{"formula": "monoclinic HfO2", "sg": "P21/c", "case": "nitrogen-for-oxygen substitution (N_O), threefold O site, charge +4, 1 unpaired electron, N relaxed off the site, like an interstitial beside a vacancy", "xc": "hybrid DFT (HSE06)", "N–Hf distance for the 2nd nearest Hf atom among the neighbors of N and of its initial site [angstrom]": 2.51, "spring constant for stretching between nitrogen and the 2nd closest hafnium atom adjacent to it or to its initial position [eV/Å²]": 1.1, "d(N–O) for the 3rd closest O neighboring N or its starting site [angstrom]": 2.54, "longitudinal spring constant between nitrogen and its 3rd nearest oxygen atom among the neighbors of its relaxed and initial positions [eV/Å²]": 1.8, "d(N–Hf) for the 3rd closest Hf neighboring N or its starting site [angstrom]": 2.76, "longitudinal spring constant between nitrogen and its 3rd nearest hafnium atom among the neighbors of its relaxed and initial positions [eV/Å²]": 3.3}